r²SCAN+rVV10 gives a-Si0.588C0.3N0.113:H (20 at.% H, 2.369 g/cm3) (remark: a learned potential made the glass) a Young's modulus of 150.332 GPa, a mean bond distance of 1.975 Å, a ΔE_form of -0.024 eV/atom and a hydrostatic pressure of -3.489 GPa. r²SCAN+rVV10 predicts that amorphous aluminum lutetium silicon oxide (Al0.83Lu0.12Si0.05O1.525) (remark: a learned potential made the glass) has a cv (harmonic, 100 K) of 0.189 J/g·K, a cv (harmonic, 150 K) of 0.317 J/g·K, a cv (harmonic, 200 K) of 0.430 J/g·K, a cv (harmonic, 250 K) of 0.523 J/g·K, a cv (harmonic, 300 K) of 0.597 J/g·K and a cv (harmonic, 400 K) of 0.699 J/g·K. r²SCAN+rVV10 predicts that amorphous Al61Si25B14 oxide (remark: a learned potential made the glass) has a cv (harmonic, 500 K) of 1.03 J/g·K and a cv (harmonic, 600 K) of 1.09 J/g·K. r²SCAN with HSE06's shift gives a-IGO (In:Ga = 69:31) (remark: a learned potential made the glass) an optical constant n at 633 nm of 2.068.